Simulation summary

At the HSE06 hybrid DFT level, SrMgC4 (space group C2/m) shows a Mg–neighbour distance averaged over the 9 closest atoms of 2.656 angstrom and a Sr–neighbour distance averaged over the 9 closest atoms of 2.858 angstrom.